{"compound": "Sc–N bond cleavage in Sc(OH)2(H2O)-NHSc(OH)2(H2O) (a cluster model of ScN) by H3PO4 in aqueous solution", "system": "3 additional explicit waters, etchant concentration 1 mol/L, via initial coordination of the entering group to the metal", "method": "ωB97M-V/C-PCM//B3LYP-D4", "remark": "this method missed its lab check; includes the metal's uptake of water; the metal may hold too few waters; forms with a further bridge, which can be much lower, were left out", "Gibbs free energy of association of the separated reactants into the reactant complex at 25 °C [kJ/mol]": -101.2, "G(TS1) − G(separated reactants) for Sc–O formation at 25 °C [kJ/mol]": -103.0, "ΔG(INT1) at 25 °C relative to separated reactants (scissile bond intact, incoming non-water ligand coordinated to the metal) [kJ/mol]": -154.4, "free energy of the second transition state (formation of the Sc–O bond) relative to the isolated reactants at 25 °C [kJ/mol]": -91.8, "Gibbs free energy of the second intermediate (bond intact, new non-water ligand on the metal) relative to the separated reactants at 25 °C [kJ/mol]": -144.6, "ΔG of the product complex vs. separated reactants (25 °C) [kJ/mol]": -195.2}
{"compound": "aqueous-phase Si–F bond breaking induced by the OH⁻ ion in Si(SiH3)3–F (model cluster for halogen-etched silicon)", "system": "explicit solvation by 6 further H2O, 1 mol dm⁻³ etchant, by an associative mechanism", "method": "LC-ωPBE-D3(BJ)/SMD//B3LYP-D4", "remark": "this method missed its lab check", "Gibbs free energy of association of the separated reactants into the reactant complex at 25 °C [kJ/mol]": 23.0, "ΔG of the adduct intermediate with respect to the separate reactants at 25 °C [kJ/mol]": -11.5, "Gibbs energy at 25 °C of the second transition state, where the silicon–fluorine bond breaks, referenced to infinitely separated reactants [kJ/mol]": -10.5, "ΔG of the product complex vs. separated reactants (25 °C) [kJ/mol]": -34.1}
{"compound": "aqueous cleavage of the Si-H bond of Si(SiH3)(CH3)(OH)-H (a cluster model of silicon with carbon) by F⁻", "system": "explicit solvation by 3 further H2O, 1 mol dm⁻³ etchant, by an associative mechanism", "method": "r2SCAN-D4/SMD//B3LYP-D4", "remark": "this method missed its lab check", "Gibbs free energy of association of the separated reactants into the reactant complex at 25 °C [kJ/mol]": 15.0, "G_rel of the 1st intermediate (adduct, T = 25 °C, referenced to separated reactants) [kJ/mol]": 45.8, "Gibbs energy at 25 °C of the second transition state, where the silicon–hydrogen bond breaks, referenced to infinitely separated reactants [kJ/mol]": 71.0, "second-intermediate free energy referenced to the free reactants (bond broken, entering group bonded to the centre, 25 °C) [kJ/mol]": 52.3, "ΔG of the product complex vs. separated reactants (25 °C) [kJ/mol]": -61.9}
{"compound": "hydrolysis of the Si–N bond in the silicon nitride cluster model Si(NH2)(OH)2-NHSiH3 by water in aqueous solution", "system": "associative pathway in pure water, 3 extra explicit H2O", "method": "LC-ωPBE-D3(BJ)/SMD//B3LYP-D4", "remark": "this method missed its lab check", "Gibbs free energy of association of the separated reactants into the reactant complex at 25 °C [kJ/mol]": 17.1, "Gibbs activation energy ΔG‡ of TS1 measured from the separate reactants (2 H transfers with formation of the Si-O bond, 25 °C) [kJ/mol]": 44.5, "G_rel of the 1st intermediate (adduct, T = 25 °C, referenced to separated reactants) [kJ/mol]": -8.8, "TS2 free energy referenced to the free reactants (H-transfer step, T = 25 °C) [kJ/mol]": 29.3, "ΔG of the second intermediate vs. separated reactants (adduct, 25 °C) [kJ/mol]": 28.3, "relative free energy ΔG of the adduct INT3 at 25 °C with the separated reactants as reference [kJ/mol]": 14.0}
{"compound": "aqueous Zr–N bond cleavage by H2O in ZrF3-NHZr(OH)3 (oxidized Zr nitride surface cluster)", "system": "extra explicit H2O: 3, medium: pure water, reaction: hydrolysis", "method": "LC-ωPBE-D3(BJ)/SMD//B3LYP-D4", "remark": "this method missed its lab check; includes the metal's uptake of water; the metal may hold too few waters; forms with a further bridge, which can be much lower, were left out", "Gibbs free energy of association of the separated reactants into the reactant complex at 25 °C [kJ/mol]": -177.8, "free energy change from the separate reactants to the Zr-N bond-breaking transition state at 25 °C [kJ/mol]": -99.5, "ΔG of the product complex vs. separated reactants (25 °C) [kJ/mol]": -217.1}
{"compound": "scission by HF(aq) with CH3COOH(aq) of the Si–N bond in the SiF3-NHSiH3 cluster model of SiN_x", "system": "associative route in 1 M pre-associated etchant with 3 extra explicit solvent waters", "method": "r2SCAN-D4/SMD//B3LYP-D4", "remark": "this method missed its lab check", "Gibbs free energy of association of the separated reactants into the reactant complex at 25 °C [kJ/mol]": 17.7, "activation free energy ΔG‡ from the isolated reactants to TS1 at 25 °C (H transfer with formation of the Si-F bond) [kJ/mol]": 25.4, "G_rel of the 1st intermediate (adduct, T = 25 °C, referenced to separated reactants) [kJ/mol]": -5.2, "TS2 free energy vs. free reactants (2 H transfers, 25 °C) [kJ/mol]": -1.9, "ΔG of the second intermediate vs. separated reactants (adduct, 25 °C) [kJ/mol]": -26.0, "G_rel of the 3rd TS (Si-O bond-forming step, T = 25 °C, zero at separated reactants) [kJ/mol]": -15.9}
{"compound": "aqueous reaction of water with the SiGe model cluster Ge(SiH3)2F-SiH3 that breaks the Ge–Si bond", "system": "associative pathway in pure water, 3 extra explicit H2O", "method": "ωB97M-V/C-PCM//B3LYP-D4", "remark": "this method missed its lab check", "Gibbs free energy of association of the separated reactants into the reactant complex at 25 °C [kJ/mol]": 16.4, "G(TS2) − ΣG(isolated reactants) for Ge–Si bond breaking with 2 H transfers at 25 °C [kJ/mol]": 175.2, "ΔG of the product complex vs. separated reactants (25 °C) [kJ/mol]": 9.5}
{"compound": "HF2⁻ attack on Ge(SiH3)2F–H (molecular model of SiGe) in water with rupture of the Ge–H bond", "system": "explicit solvation by 3 extra waters, 1 molar etchant, direct channel, not via an adduct", "method": "ωB97M-V/SMD//B3LYP-D4", "remark": "this method missed its lab check", "Gibbs free energy of association of the separated reactants into the reactant complex at 25 °C [kJ/mol]": 12.2, "Gibbs energy of the transition state relative to the separated reactants (2 Ge-F bonds form, Ge-H breaks and H transfer, 25 °C) [kJ/mol]": 115.2, "ΔG of the product complex vs. separated reactants (25 °C) [kJ/mol]": -12.9}
{"compound": "Ta–O bond cleavage in TaO(OH)2-OTaO(OH)2 (a cluster model of Ta2O5) by HF together with H3O⁺ in aqueous solution", "system": "route starting with metal binding of the new group, in 1 M pre-associated etchant with 3 extra explicit solvent waters", "method": "LC-ωPBE-D3(BJ)/SMD//B3LYP-D4", "remark": "this method missed its lab check; includes the metal's uptake of water; the metal may hold too few waters; forms with a further bridge, which can be much lower, were left out", "Gibbs free energy of association of the separated reactants into the reactant complex at 25 °C [kJ/mol]": -93.8, "G(TS1) − G(separated reactants) for Ta–F formation at 25 °C [kJ/mol]": -76.8, "ΔG(INT1) at 25 °C relative to separated reactants (scissile bond intact, incoming non-water ligand coordinated to the metal) [kJ/mol]": -161.3, "TS2 free energy vs. free reactants (2 H transfers, 25 °C) [kJ/mol]": -115.2, "Gibbs free energy of the second intermediate (bond intact, new non-water ligand on the metal) relative to the separated reactants at 25 °C [kJ/mol]": -131.1, "ΔG(separated reactants → Ta-O cleavage TS3) at 25 °C [kJ/mol]": -88.8}
{"compound": "Si–O bond cleavage in Si(OH)2F-OSi(OH)3 (SiO2 cluster model) by HO2⁻ in aqueous solution with the anion's O–O bond left intact", "system": "explicit solvation by 3 further H2O, 1 mol dm⁻³ etchant, by an associative mechanism", "method": "r2SCAN-D4/SMD//B3LYP-D4", "remark": "this method missed its lab check", "Gibbs free energy of association of the separated reactants into the reactant complex at 25 °C [kJ/mol]": -40.2, "G(TS1) − G(separated reactants) for Si–O formation at 25 °C [kJ/mol]": -10.0, "ΔG of the adduct intermediate with respect to the separate reactants at 25 °C [kJ/mol]": -34.7, "Gibbs energy at 25 °C of the second transition state, where the silicon–oxygen bond breaks, referenced to infinitely separated reactants [kJ/mol]": 14.1, "ΔG of the product complex vs. separated reactants (25 °C) [kJ/mol]": -24.4}
{"compound": "aqueous cleavage of the Zr-O bond of Zr(OH)3-OSi(OH)3 (a cluster model of a silicate of Zr) by water", "system": "extra explicit H2O: 3, medium: pure water, reaction: hydrolysis", "method": "ωB97M-V/SMD//B3LYP-D4", "remark": "this method missed its lab check; includes the metal's uptake of water; the metal may hold too few waters; forms with a further bridge, which can be much lower, were left out", "Gibbs free energy of association of the separated reactants into the reactant complex at 25 °C [kJ/mol]": -38.5, "free energy change from the separate reactants to the Zr-O bond-breaking transition state at 25 °C [kJ/mol]": 16.1, "ΔG of the product complex vs. separated reactants (25 °C) [kJ/mol]": -14.3}
{"compound": "Ga–As bond cleavage in GaCl2(H2O)-AsH2 (a cluster model of GaAs) by HF in aqueous solution", "system": "3 additional explicit waters, etchant concentration 1 mol/L, via initial coordination of the entering group to the metal", "method": "ωB97M-V/SMD//B3LYP-D4", "remark": "this method missed its lab check; includes the metal's uptake of water; the metal may hold too few waters", "Gibbs free energy of association of the separated reactants into the reactant complex at 25 °C [kJ/mol]": 6.6, "activation free energy ΔG‡ from the isolated reactants to TS1 at 25 °C (H transfer with formation of the Ga-F bond) [kJ/mol]": 28.1, "ΔG(INT1) at 25 °C relative to separated reactants (scissile bond intact, incoming non-water ligand coordinated to the metal) [kJ/mol]": 3.7, "TS2 free energy referenced to the free reactants (H-transfer step, T = 25 °C) [kJ/mol]": 50.1, "Gibbs free energy of the second intermediate (bond intact, new non-water ligand on the metal) relative to the separated reactants at 25 °C [kJ/mol]": 9.1, "ΔG of the product complex vs. separated reactants (25 °C) [kJ/mol]": -9.9}
{"compound": "the aqueous cleavage of the B-O bond of BF2-OSi(OH)3 (a cluster model of borosilicate glass) by OH⁻", "system": "3 further explicit waters, etchant at 1 mol/L, associative path", "method": "r2SCAN-D4/SMD//B3LYP-D4", "remark": "this method missed its lab check", "Gibbs free energy of association of the separated reactants into the reactant complex at 25 °C [kJ/mol]": -29.0, "ΔG of the adduct intermediate with respect to the separate reactants at 25 °C [kJ/mol]": -112.8, "ΔG of the product complex vs. separated reactants (25 °C) [kJ/mol]": -110.9}
{"compound": "Zr-O bond breaking by acid hydrolysis (H3O⁺, aqueous) in the Zr(OH)3-OZr(OH)3 cluster model of ZrO2", "system": "3 additional explicit water molecules, 1 M etchant, hydrolysis", "method": "PBE0-D3(BJ)/SMD//B3LYP-D4", "remark": "this method missed its lab check; includes the metal's uptake of water; the metal may hold too few waters; forms with a further bridge, which can be much lower, were left out", "Gibbs free energy of association of the separated reactants into the reactant complex at 25 °C [kJ/mol]": -61.1, "free energy change from the separate reactants to the Zr-O bond-breaking transition state at 25 °C [kJ/mol]": -15.3, "ΔG of the product complex vs. separated reactants (25 °C) [kJ/mol]": -50.4}
{"compound": "aqueous cleavage of the Si-O bond of Si(OSi(OH)3)(OH)2-OSi(OH)3 (a cluster model of SiO2) by F⁻", "system": "explicit solvation by 3 further H2O, 1 mol dm⁻³ etchant, by an associative mechanism", "method": "r2SCAN-D4/SMD//B3LYP-D4", "remark": "this method missed its lab check", "Gibbs free energy of association of the separated reactants into the reactant complex at 25 °C [kJ/mol]": -24.7, "G(TS1) − G(separated reactants) for Si–F formation at 25 °C [kJ/mol]": 19.2, "ΔG of the adduct intermediate with respect to the separate reactants at 25 °C [kJ/mol]": -1.3, "Gibbs energy at 25 °C of the second transition state, where the silicon–oxygen bond breaks, referenced to infinitely separated reactants [kJ/mol]": 31.7, "ΔG of the product complex vs. separated reactants (25 °C) [kJ/mol]": -3.0}
{"compound": "Ga–O bond cleavage in Ga(OH)F(H2O)-OGa(OH)2(H2O) (a cluster model of Ga2O3) by OH⁻ in aqueous solution", "system": "3 additional explicit water molecules, 1 M etchant, hydrolysis", "method": "PBE0-D3(BJ)/SMD//B3LYP-D4", "remark": "this method missed its lab check; includes the metal's uptake of water; the metal may hold too few waters; forms with a further bridge, which can be much lower, were left out", "Gibbs free energy of association of the separated reactants into the reactant complex at 25 °C [kJ/mol]": -59.0, "free energy change from the separate reactants to the Ga-O bond-breaking transition state at 25 °C [kJ/mol]": -33.4, "ΔG of the product complex vs. separated reactants (25 °C) [kJ/mol]": -47.2}
{"compound": "the aqueous cleavage of the Si-Ge bond of SiH2F-GeH3 (a cluster model of SiGe) by water", "system": "3 further explicit waters, in pure water, associative path", "method": "PBE0-D3(BJ)/SMD//B3LYP-D4", "remark": "this method missed its lab check", "Gibbs free energy of association of the separated reactants into the reactant complex at 25 °C [kJ/mol]": 21.2, "G_rel of the 1st intermediate (adduct, T = 25 °C, referenced to separated reactants) [kJ/mol]": 61.1, "Gibbs energy at 25 °C of the second transition state, where the silicon–germanium bond breaks, referenced to infinitely separated reactants [kJ/mol]": 70.5, "second-intermediate free energy referenced to the free reactants (bond broken, entering group bonded to the centre, 25 °C) [kJ/mol]": 54.9, "relative free energy of TS3 (2 H transfers, 25 °C, isolated reactants = 0) [kJ/mol]": 52.1, "ΔG of the product complex vs. separated reactants (25 °C) [kJ/mol]": -65.8}
{"compound": "the aqueous oxidation of the Si-H bond of SiH(SiH3)2-H (a cluster model of silicon) by H2O2 with H3O⁺", "system": "3 further explicit waters, etchant at 1 mol/L, its parts already together, one-step oxidation", "method": "PBE0-D3(BJ)/SMD//B3LYP-D4", "remark": "this method missed its lab check", "Gibbs free energy of association of the separated reactants into the reactant complex at 25 °C [kJ/mol]": 16.9, "free energy barrier from the separated reactants at 25 °C for forming Si–O and H–O bonds and breaking Si–H and O–O bonds with transfer of 2 H [kJ/mol]": 118.4, "ΔG of the product complex vs. separated reactants (25 °C) [kJ/mol]": -391.5}
{"compound": "aqueous reaction of water with the GeSn model cluster GeH3-SnH3 that breaks the Ge–Sn bond", "system": "extra explicit H2O: 3, medium: pure water, mechanism: direct with no adduct", "method": "r2SCAN-D4/SMD//B3LYP-D4", "remark": "this method missed its lab check", "Gibbs free energy of association of the separated reactants into the reactant complex at 25 °C [kJ/mol]": 20.6, "Gibbs free energy of the intermediate (bond cleaved, new group on the central atom) relative to the separated reactants at 25 °C [kJ/mol]": 116.7, "TS2 free energy referenced to the free reactants (H-transfer step, T = 25 °C) [kJ/mol]": 124.4, "ΔG of the product complex vs. separated reactants (25 °C) [kJ/mol]": 50.6}
{"compound": "aqueous cleavage of the Si-Si bond of Si(OSiH3)3-SiH3 (a cluster model of silicon under its native oxide) by F⁻", "system": "explicit solvation by 3 further H2O, 1 mol dm⁻³ etchant, by an associative mechanism", "method": "ωB97M-V/C-PCM//B3LYP-D4", "remark": "this method missed its lab check", "Gibbs free energy of association of the separated reactants into the reactant complex at 25 °C [kJ/mol]": 51.3, "G_rel of the 1st intermediate (adduct, T = 25 °C, referenced to separated reactants) [kJ/mol]": 25.0, "ΔG(TS2, Si–Si cleavage) vs. separated reactants at 25 °C [kJ/mol]": 65.0, "second-intermediate free energy referenced to the free reactants (bond broken, entering group bonded to the centre, 25 °C) [kJ/mol]": 40.3, "free energy of the H-transfer transition state TS3 relative to the isolated reactants at 25 °C [kJ/mol]": 63.1, "ΔG of the product complex vs. separated reactants (25 °C) [kJ/mol]": -91.9}
{"compound": "aqueous cleavage of the Si-Si bond of Si(OSiH3)2(SiH3)-SiH3 (a cluster model of silicon under its native oxide) by F⁻", "system": "explicit solvation by 3 further H2O, 1 mol dm⁻³ etchant, by an associative mechanism", "method": "r2SCAN-D4/SMD//B3LYP-D4", "remark": "this method missed its lab check", "Gibbs free energy of association of the separated reactants into the reactant complex at 25 °C [kJ/mol]": 24.6, "G_rel of the 1st intermediate (adduct, T = 25 °C, referenced to separated reactants) [kJ/mol]": 27.3, "ΔG(TS2, Si–Si cleavage) vs. separated reactants at 25 °C [kJ/mol]": 52.3, "second-intermediate free energy referenced to the free reactants (bond broken, entering group bonded to the centre, 25 °C) [kJ/mol]": 46.7, "free energy of the H-transfer transition state TS3 relative to the isolated reactants at 25 °C [kJ/mol]": 51.2, "ΔG of the product complex vs. separated reactants (25 °C) [kJ/mol]": -83.4}
{"compound": "aqueous cleavage of the Al-O bond of Al(OH)2(H2O)-OSi(OH)3 (a cluster model of a silicate of Al) by acetic acid", "system": "3 additional explicit waters, etchant concentration 1 mol/L, via initial coordination of the entering group to the metal", "method": "r2SCAN-D4/SMD//B3LYP-D4", "remark": "this method missed its lab check; includes the metal's uptake of water; the metal may hold too few waters; forms with a further bridge, which can be much lower, were left out", "Gibbs free energy of association of the separated reactants into the reactant complex at 25 °C [kJ/mol]": -26.7, "G(TS1) − G(separated reactants) for Al–O formation at 25 °C [kJ/mol]": -16.3, "ΔG(INT1) at 25 °C relative to separated reactants (scissile bond intact, incoming non-water ligand coordinated to the metal) [kJ/mol]": -29.1, "TS2 free energy referenced to the free reactants (H-transfer step, T = 25 °C) [kJ/mol]": -17.3, "Gibbs free energy of the second intermediate (bond intact, new non-water ligand on the metal) relative to the separated reactants at 25 °C [kJ/mol]": -13.9, "ΔG(separated reactants → Al-O cleavage TS3) at 25 °C [kJ/mol]": 7.6}
{"compound": "aqueous cleavage of the B-O bond of B(OH)2-OSi(OH)3 (a cluster model of borosilicate glass) by HF2⁻ with NH4⁺", "system": "associative route in 1 M pre-associated etchant with 3 extra explicit solvent waters", "method": "ωB97M-V/C-PCM//B3LYP-D4", "remark": "this method missed its lab check", "Gibbs free energy of association of the separated reactants into the reactant complex at 25 °C [kJ/mol]": 24.8, "G(TS1) − G(separated reactants) for B–F formation at 25 °C [kJ/mol]": 45.7, "G_rel of the 1st intermediate (adduct, T = 25 °C, referenced to separated reactants) [kJ/mol]": 21.6, "TS2 free energy vs. free reactants (2 H transfers, 25 °C) [kJ/mol]": 31.1, "ΔG of the second intermediate vs. separated reactants (adduct, 25 °C) [kJ/mol]": 23.8, "ΔG(separated reactants → B-O cleavage TS3) at 25 °C [kJ/mol]": 37.3}
{"compound": "the aqueous cleavage of the Si-Si bond of Si(OSiH3)(SiH3)(OH)-SiH3 (a cluster model of silicon with oxygen) by HF2⁻", "system": "3 further explicit waters, etchant at 1 mol/L, associative path", "method": "ωB97M-V/C-PCM//B3LYP-D4", "remark": "this method missed its lab check", "Gibbs free energy of association of the separated reactants into the reactant complex at 25 °C [kJ/mol]": 26.5, "Gibbs activation energy ΔG‡ of TS1 measured from the separate reactants (2 H transfers with formation of the Si-F bond, 25 °C) [kJ/mol]": 39.1, "G_rel of the 1st intermediate (adduct, T = 25 °C, referenced to separated reactants) [kJ/mol]": 33.9, "ΔG(TS2, Si–Si cleavage) vs. separated reactants at 25 °C [kJ/mol]": 49.8, "second-intermediate free energy referenced to the free reactants (bond broken, entering group bonded to the centre, 25 °C) [kJ/mol]": 39.0, "free energy of the H-transfer transition state TS3 relative to the isolated reactants at 25 °C [kJ/mol]": 41.3}
{"compound": "the aqueous cleavage of the Si-Si bond of SiH2F-SiH3 (a cluster model of silicon) by F⁻", "system": "3 further explicit waters, etchant at 1 mol/L, associative path", "method": "PBE0-D3(BJ)/SMD//B3LYP-D4", "remark": "this method missed its lab check", "Gibbs free energy of association of the separated reactants into the reactant complex at 25 °C [kJ/mol]": 29.5, "G_rel of the 1st intermediate (adduct, T = 25 °C, referenced to separated reactants) [kJ/mol]": 5.3, "ΔG(TS2, Si–Si cleavage) vs. separated reactants at 25 °C [kJ/mol]": 65.1, "second-intermediate free energy referenced to the free reactants (bond broken, entering group bonded to the centre, 25 °C) [kJ/mol]": 59.5, "INT3 free energy at 25 °C referenced to infinitely separated reactants (after bond scission, with a new group on the reaction center) [kJ/mol]": 51.6, "relative Gibbs energy of TS4 (2 H transfers, 25 °C, separated reactants taken as zero) [kJ/mol]": 51.9}
{"compound": "aqueous cleavage of the Si-O bond of Si(OH)2-O in the ring Si(OH)2O(SiH2O)3 (a cluster model of SiO2) by HF", "system": "explicit solvation by 3 further H2O, 1 mol dm⁻³ etchant, by an associative mechanism", "method": "r2SCAN-D4/SMD//B3LYP-D4", "remark": "this method missed its lab check", "Gibbs free energy of association of the separated reactants into the reactant complex at 25 °C [kJ/mol]": 18.5, "Gibbs activation energy ΔG‡ of TS1 measured from the separate reactants (2 H transfers with formation of the Si-F bond, 25 °C) [kJ/mol]": 48.9, "G_rel of the 1st intermediate (adduct, T = 25 °C, referenced to separated reactants) [kJ/mol]": 29.6, "TS2 free energy referenced to the free reactants (H-transfer step, T = 25 °C) [kJ/mol]": 37.4, "ΔG of the second intermediate vs. separated reactants (adduct, 25 °C) [kJ/mol]": 42.9, "ΔG(separated reactants → Si-O cleavage TS3) at 25 °C [kJ/mol]": 44.1}
{"compound": "Si–Ge bond cleavage in Si(GeH3)(OH)2-GeH3 (a cluster model of SiGe) by NH3 in aqueous solution", "system": "explicit solvation by 3 further H2O, 1 mol dm⁻³ etchant, by an associative mechanism", "method": "ωB97M-V/SMD//B3LYP-D4", "remark": "this method missed its lab check", "Gibbs free energy of association of the separated reactants into the reactant complex at 25 °C [kJ/mol]": 21.5, "G(TS1) − G(separated reactants) for Si–N formation at 25 °C [kJ/mol]": 45.9, "G_rel of the 1st intermediate (adduct, T = 25 °C, referenced to separated reactants) [kJ/mol]": 42.6, "second-intermediate free energy referenced to the free reactants (bond broken, entering group bonded to the centre, 25 °C) [kJ/mol]": 68.3, "free energy of the H-transfer transition state TS3 relative to the isolated reactants at 25 °C [kJ/mol]": 74.4, "ΔG of the product complex vs. separated reactants (25 °C) [kJ/mol]": -34.9}
{"compound": "the aqueous cleavage of the In-O bond of In(OH)2(H2O)-OIn(OH)2(H2O) (a cluster model of In2O3) by HF2⁻ with NH4⁺", "system": "3 further explicit waters, etchant at 1 mol/L, its parts already together, a path on which the metal first binds the new group", "method": "ωB97M-V/SMD//B3LYP-D4", "remark": "this method missed its lab check; includes the metal's uptake of water; the metal may hold too few waters; forms with a further bridge, which can be much lower, were left out", "Gibbs free energy of association of the separated reactants into the reactant complex at 25 °C [kJ/mol]": -58.7, "G(TS1) − G(separated reactants) for In–F formation at 25 °C [kJ/mol]": -53.2, "relative Gibbs energy ΔG of the intermediate (bond uncleaved, incoming non-water group bound to the metal, 25 °C, separated reactants as zero) [kJ/mol]": -78.1, "ΔG of the product complex vs. separated reactants (25 °C) [kJ/mol]": -30.4}
{"compound": "aqueous cleavage of the Hf-O bond of Hf(OH)3-OTi(OH)3 (a cluster model of doped or mixed HfO2) by H3PO4", "system": "3 additional explicit waters, etchant concentration 1 mol/L, via initial coordination of the entering group to the metal", "method": "ωB97M-V/C-PCM//B3LYP-D4", "remark": "this method missed its lab check; includes the metal's uptake of water; the metal may hold too few waters; forms with a further bridge, which can be much lower, were left out", "Gibbs free energy of association of the separated reactants into the reactant complex at 25 °C [kJ/mol]": -95.6, "G(TS1) − G(separated reactants) for Hf–O formation at 25 °C [kJ/mol]": -32.2, "ΔG(INT1) at 25 °C relative to separated reactants (scissile bond intact, incoming non-water ligand coordinated to the metal) [kJ/mol]": -143.5, "TS2 free energy vs. free reactants (2 H transfers, 25 °C) [kJ/mol]": -61.8, "Gibbs free energy of the second intermediate (bond intact, new non-water ligand on the metal) relative to the separated reactants at 25 °C [kJ/mol]": -100.3, "ΔG(separated reactants → Hf-O cleavage TS3) at 25 °C [kJ/mol]": -26.4}
{"compound": "the aqueous cleavage of the Si-O bond of Si(OH)3-OSn(OH)3 (a cluster model of a silicate of Sn) by acid hydrolysis with H3O⁺", "system": "3 further explicit waters, etchant at 1 mol/L, associative path", "method": "LC-ωPBE-D3(BJ)/SMD//B3LYP-D4", "remark": "this method missed its lab check; includes the metal's uptake of water; the metal may hold too few waters; forms with a further bridge, which can be much lower, were left out", "Gibbs free energy of association of the separated reactants into the reactant complex at 25 °C [kJ/mol]": -38.2, "G(TS1) − G(separated reactants) for Si–O formation at 25 °C [kJ/mol]": 22.2, "G_rel of the 1st intermediate (adduct, T = 25 °C, referenced to separated reactants) [kJ/mol]": 19.4, "TS2 free energy referenced to the free reactants (H-transfer step, T = 25 °C) [kJ/mol]": 21.3, "ΔG of the second intermediate vs. separated reactants (adduct, 25 °C) [kJ/mol]": 7.1, "ΔG(separated reactants → Si-O cleavage TS3) at 25 °C [kJ/mol]": 17.9}
{"compound": "oxidation of the Ge–Si bond in the SiGe cluster model Ge(SiH3)(OH)2-SiH3 by HOCl in aqueous solution", "system": "stepwise oxidative pathway, 1 M etchant, 3 added explicit waters", "method": "r2SCAN-D4/SMD//B3LYP-D4", "remark": "this method missed its lab check", "Gibbs free energy of association of the separated reactants into the reactant complex at 25 °C [kJ/mol]": 9.5, "Gibbs activation energy ΔG‡ of TS1 measured from the separate reactants (2 H transfers with formation of the Si-O bond, 25 °C) [kJ/mol]": 50.6, "Gibbs energy at 25 °C of intermediate 1 (bond not yet cleaved) with respect to the infinitely separated reactants [kJ/mol]": 30.6, "Gibbs energy of the second intermediate relative to the separated reactants (with the bond whole, 25 °C) [kJ/mol]": 28.2, "Gibbs energy of the third transition state relative to the separated reactants (Ge-O forms, Ge-Si breaks and O-Cl breaks, 25 °C) [kJ/mol]": 42.8, "ΔG of the product complex vs. separated reactants (25 °C) [kJ/mol]": -382.5}
{"compound": "aqueous oxidation of the Si-Si bond of SiF-Si under the dimer of a nine-atom cage cut from Si(100) and capped with H (a cluster model of silicon) by HO2⁻", "system": "stepwise oxidative pathway, 1 M etchant, 3 added explicit waters", "method": "LC-ωPBE-D3(BJ)/SMD//B3LYP-D4", "remark": "this method missed its lab check", "Gibbs free energy of association of the separated reactants into the reactant complex at 25 °C [kJ/mol]": 21.1, "G(TS1) − G(separated reactants) for Si–O formation at 25 °C [kJ/mol]": 29.3, "ΔG of the adduct intermediate with respect to the separate reactants at 25 °C [kJ/mol]": -6.1, "Gibbs free energy change from the free reactants to the second transition state (Si–O bond forms as the Si–Si and O–O bonds break) at 25 °C [kJ/mol]": 18.4, "ΔG of the product complex vs. separated reactants (25 °C) [kJ/mol]": -518.1}